| Compound | Symmetry | Theory | Lowest optical phonon at the zone centre (negative if imaginary) [cm⁻¹] |
|---|---|---|---|
| SnPbSi6 | #160 | r2SCAN | 62.15 |